DFT-HSE06 gives a neutral O vacancy in RaCoO6At (P312) (27-atom cell, from the pure elements) (remark: doubtful: it includes the strain energy of another functional's geometry) a defect formation enthalpy ΔHf of 1.3 eV.
DFT-r2SCAN gives Ti substituting for Sc in Sc4Ru3In (P4/mmm) (1 in 16) an energy of substitution of 0.0 eV.
PBEsol+DMFT predicts that Ti2CrCo (Fm-3m) has a highest long-lived on-site d-electron moment in the paramagnetic (PM) phase of 0.678 μB, a max. d-shell μ_inst of 2.014 μB and a quasiparticle mass enhancement of 1.460.
PET-MAD-S 1.6 (machine-learned potential) gives neutral Vac_Se in a sheet of TaSSe (36-atom cell, from the pure elements) a defect formation enthalpy ΔHf of 2.4 eV.
DFT-HSE06 predicts that the CaZnO2(001) surface (Pnma) (10.7 Å film) has a calculated electronic band gap of 3.4 eV.
DFT-r2SCAN gives ZrFeCo4 (F-43m) a DOS near EF (about ±0.4 eV) of 0.936 states/eV per atom, a degree of spin polarisation around EF of -58.03 % and a maximum spin magnetic moment on a single atom of 3.083 μB.
r2SCAN+SOC gives the ZrAgAl(110) surface (I4mm) (10.7 Å film) a DOS near EF (about ±0.2 eV) of 0.601 states/eV per atom.
SevenNet-l3i5 (machine-learned potential) gives the RuCo6(10-11) surface (R-3) (8.3 Å film) a surface energy γ of 2.9 J m-2.
DFT-r2SCAN predicts that Y_Pt in fct CoPt (1 in 16) has an energy of substitution of 0.3 eV.
DFT-HSE06 gives Zn_In in RhPdCuIn (F-43m) (25% Zn) (remark: doubtful) a DOS near EF (about ±0.4 eV) of 0.287 states/eV per atom.
PBEsol+D3(BJ) gives the (010) surface of Ga5PAs2Sb2 (Cm) (4.1 Å film) (remark: doubtful: it includes the strain energy of another functional's geometry) a surface energy γ of 0.8 J m-2.
PET-OMat-S+D3(BJ) (machine-learned potential) gives neutral Vac_Cd (next to 4 Te) in MgCd4Se2Te3 (Cm) (30-atom cell, from the pure elements) a defect formation enthalpy ΔHf of 2.1 eV.
r2SCAN+D3(BJ) gives a neutral B interstitial in Ba2La4Sb3O2 (I4/mmm) (33-atom cell) a DOS near EF (about ±0.4 eV) of 0.404 states/eV per atom.
PET-OMAD-S (machine-learned potential) gives Ir4Rh (I4/m) an E_f of 0.0 eV/atom.
r2SCAN+D3(BJ)-ATM+SOC gives Ta4TiWMo10 (Cmmm) (remark: doubtful: it includes the strain energy of another functional's geometry) an alloy formation enthalpy from the I4/mmm parent compounds Ta2TiMo5 and Ta2WMo5 of -5.952 meV atom⁻¹.
PBEsol+SOC predicts that NaTl2BiI6 (R3) has a calculated widest band gap in the vicinity of the Fermi level of 1.539 eV and a calculated HOMO-LUMO energy gap ΔEHL of 1.539 eV.
r2SCAN+rVV10 predicts that TaW3 (Immm) has a calculated electronic band gap of 0.0 eV.
BEEF-vdW gives Ge_Si in Fe2Si (diiron silicide) (P-3m1) (1 in 12) (remark: doubtful: it includes the strain energy of another functional's geometry) an energy of substitution of 1.1 eV.
DFT-HSE06 gives neutral S_i in NaAuS2O8 (P2_1/c) (48-atom cell) a largest atomic shift in the host crystal of 1.116 Å.
DFT-HSE06 predicts that Zn_Au (4-fold site) in FrAuCl3 (I4/mmm) (1 in 8) has a calculated widest band gap in the vicinity of the Fermi level of 1.735 eV, a calculated HOMO-LUMO energy gap ΔEHL of 0.000 eV and a maximum spin magnetic moment on a single atom of 0.197 μB.
GFN1-xTB (tight binding) predicts that As substituting for Ge (next to 4 Si) in SiGe (P-4m2) (1 in 32) has a calculated HOMO-LUMO energy gap ΔEHL of 0.000 eV.
DFT-r2SCAN predicts that the Mg2HgZnSe4(100) surface (I-42m) (8.9 Å film) has an ionization potential (IP) of 5.8 eV.
DFT-HSE06 gives neutral Vac_Pd (4-fold site) in YPd3Al2 (P6_3/mmc) (36-atom cell, from the pure elements) (remark: doubtful: it includes the strain energy of another functional's geometry) a defect formation enthalpy ΔHf of 2.4 eV.
DFT-PBEsol gives Ba3Nb2TiO9 (P-3m1) a V/N of 13 Å3/atom.